optB86b-vdW run on Al2C (P-3m1) finished: DOS within ~0.2 eV of E_F = 0.320 states/eV per atom
HISS+SOC run on TaMoN (P4/nmm) finished: DOS within ~0.2 eV of E_F = 0.202 states/eV per atom
LDA (VWN) run on cubic YNi4Cu (#216) finished: DOS within ~0.2 eV of E_F = 1.089 states/eV per atom
OFR2 run on tetragonal SrRuGa3 (#107) finished: DOS within ~0.2 eV of E_F = 0.542 states/eV per atom
HSE06 run on orthorhombic TaRh2 (#65), under biaxial strain of -1.6% in the (001) plane finished: DOS within ~0.2 eV of E_F = 0.331 states/eV per atom, strain-induced change in total energy = 10.62 meV per atom, average in-plane normal stress (+ tensile, − compressive) = -7.312 GPa
PBEsol run on monoclinic Ga2PSb (#12) finished: DOS within ~0.2 eV of E_F = 0.414 states/eV per atom, mean carrier speed at the Fermi energy = 9.474 10⁵ m/s
r²SCAN+rVV10 run on cubic Pd2AgZn (#225) finished: DOS within ~0.2 eV of E_F = 0.186 states/eV per atom, mean carrier speed at the Fermi energy = 9.666 10⁵ m/s
PBEsol run on orthorhombic Ti3Ru4Cu (#47), in the Ti3Ru4Al lattice finished: DOS within ~0.2 eV of E_F = 0.711 states/eV per atom
r2SCAN run on MgLuCu3Ag (R3m) finished: DOS within ~0.2 eV of E_F = 0.468 states/eV per atom
OFR2 run on tetragonal Hf2CuH2 (#139) finished: DOS within ~0.2 eV of E_F = 0.630 states/eV per atom
PBEsol run on tetragonal ZrTaAg (#129) finished: DOS within ~0.2 eV of E_F = 0.877 states/eV per atom, arithmetic mean of the Voigt and Reuss shear moduli = 52.70 GPa, VRH-averaged elastic modulus E = 140.9 GPa, elastic constant C11 = 195.1 GPa, elastic constant C12 = 115.1 GPa, elastic constant C13 = 122.5 GPa
r²SCAN+D3(BJ) run on orthorhombic Au3SF2 (#71) finished: DOS within ~0.2 eV of E_F = 0.219 states/eV per atom
PBEsol run on hexagonal LaCu2Al3 (#191) finished: DOS within ~0.2 eV of E_F = 0.313 states/eV per atom, arithmetic mean of the Voigt and Reuss shear moduli = 59.97 GPa, VRH-averaged elastic modulus E = 149.7 GPa, elastic constant C11 = 160.3 GPa, elastic constant C12 = 62.35 GPa, elastic constant C13 = 66.56 GPa
MS-B86bl run on orthorhombic Ti2LiAl3 (#65) finished: DOS within ~0.2 eV of E_F = 0.457 states/eV per atom
r2SCAN run on tetragonal BaRh2GeAs (#107), (001) biaxial strain, ε_∥ = +3%, ε_⊥ = 0 finished: DOS within ~0.2 eV of E_F = 0.548 states/eV per atom, strain-induced change in total energy = 24.41 meV per atom, average in-plane normal stress (+ tensile, − compressive) = 5.383 GPa
rev-vdW-DF2 run on LaYCu2Ga2 (P-3m1) finished: DOS within ~0.2 eV of E_F = 0.857 states/eV per atom